Simulation summary

| Formula | Symmetry | System | Functional | Vacuum work function [eV] |
|---|---|---|---|---|
| MnRhNiGa | F-43m | (110) surface, 4.2 Å film | HSE06 | 4.35 |
| tetragonal Sc5Ru4In (110) surface | P4/mmm, tetragonal | 4.5 Å thick film | r²SCAN | 3.49 |